DFT (r2SCAN) run on γ-germanium nitride (Fd-3m), +2% [001] uniaxial strain, lateral dimensions fixed (remark: doubtful: two programs disagree under PBEsol) finished: E(ε) − E(0) = 4.800 meV/atom
PET-OMAD-S (machine-learned potential) run on rhombohedral ordered Sn₀.₅Ge₂.₅C (R3m), +1.5% biaxial (0001) strain at constant perpendicular cell length finished: E(ε) − E(0) = 4.533 meV/atom, mean in-plane stress (negative in compression) = 2.486 GPa
hybrid DFT (HSE06) run on rhombohedral ordered ScTe₀.₅S₀.₅ (R3m), (11-20) biaxial strain, ε = -2% finished: E(ε) − E(0) = 10.05 meV/atom, mean in-plane stress (negative in compression) = -3.929 GPa
DFT-LDA run on tetragonal InN₃Sc₂ (I4/mmm), (001) biaxial strain, ε = +2.25% finished: E(ε) − E(0) = 13.43 meV/atom, mean in-plane stress (negative in compression) = 8.295 GPa
GFN1-xTB (tight binding) run on orthorhombic ordered Ge₀.₂₅Sn₀.₆₂₅Si₀.₁₂₅ (Cmm2), (001) biaxial strain, ε = -3% (remark: doubtful: it relaxed to a cell whose proportions differ from the given one's by over 8%) finished: E(ε) − E(0) = 12.48 meV/atom, mean in-plane stress (negative in compression) = -2.353 GPa
DFT (r2SCAN) run on chalcopyrite magnesium germanium phosphide, +2.4% axial strain in the [001] direction finished: E(ε) − E(0) = 1.851 meV/atom, uniaxial tensile stress (negative in compression) = 1.163 GPa
DFT (PBEsol) run on cubic AgF₆Fr₂Ga (Fm-3m), +1.5% biaxial (111) strain at constant perpendicular cell length finished: E(ε) − E(0) = 2.535 meV/atom, mean in-plane stress (negative in compression) = 1.486 GPa
rev-vdW-DF2 run on t-selenium, shear strain of +3.38% between the [0001] and [1-100] directions finished: E(ε) − E(0) = 2.656 meV/atom, shearing stress = 0.982 GPa